At the AM05 level, HfMn2Ti8Zr (P-1) (remark: doubtful: it includes the strain energy of another functional's geometry) shows an enthalpy of mixing ΔH_mix from the C2/m end members ZrTi4Mn and HfTi4Mn of -0.004 meV/atom.